First-principles data

Hf3N in P6322
functional: r²SCAN+SOC
DOS within ~0.4 eV of E_F: 0.450 states/eV per atom

AgIrBa2N in P4/mmm
functional: rev-vdW-DF2
DOS within ~0.4 eV of E_F: 0.403 states/eV per atom

NbLu6O12 in R-3
functional: PBEsol
DOS within ~0.4 eV of E_F: 0.497 states/eV per atom
G_H: 71.27 GPa
VRH Young's modulus: 187.6 GPa
C11: 268.9 GPa
C12: 139.5 GPa
C13: 104.5 GPa

AlPd2Pt in Fmmm
functional: rMS-RPBEl
DOS within ~0.4 eV of E_F: 0.586 states/eV per atom

GaAl5Ni2Ru4 in I4/mmm
functional: r2SCAN
DOS within ~0.4 eV of E_F: 0.544 states/eV per atom
G_H: 112.3 GPa
VRH Young's modulus: 284.4 GPa
E_mix (ref. Ru2NiAl3 and Ru2NiGa3, both P4/mmm): 2.369 meV atom⁻¹
Poisson's ratio (Voigt–Reuss–Hill average): 0.266
polycrystalline longitudinal sound velocity: 6.711 km s⁻¹

Ni2CuAl3 in P2/m
functional: PBEsol
DOS within ~0.4 eV of E_F: 0.305 states/eV per atom

PbSnGeCSi8 in P1
functional: LDA
DOS within ~0.4 eV of E_F: 0.130 states/eV per atom

InCuNi2 in P4/mmm
functional: PBEsol+SOC
DOS within ~0.4 eV of E_F: 0.498 states/eV per atom

GaAl2Cr6C3 in C2/m
functional: rev-vdW-DF2
DOS within ~0.4 eV of E_F: 0.895 states/eV per atom
spin polarization P close to the Fermi level: -8.21 %
largest on-site spin moment: 0.722 Bohr magnetons

HfSi2GeS8 in Cmm2
functional: PBEsol
DOS within ~0.4 eV of E_F: 0.235 states/eV per atom

SrPdFeGe2 in F222
functional: HSE06
remark: doubtful: the cell isn't fully relaxed
DOS within ~0.4 eV of E_F: 0.328 states/eV per atom
spin polarization P close to the Fermi level: 8.36 %
largest on-site spin moment: 3.356 Bohr magnetons

Zn3Ag3Pd2CoSc3 in Imm2
functional: PBEsol
DOS within ~0.4 eV of E_F: 0.588 states/eV per atom
spin polarization P close to the Fermi level: -3.46 %
ω_max(Γ) of the simulation cell: 250.4 cm-1
largest on-site spin moment: 0.569 Bohr magnetons
E_mix (ref. ScPdAgZn and ScCoAgZn, both F-43m): -4.939 meV atom⁻¹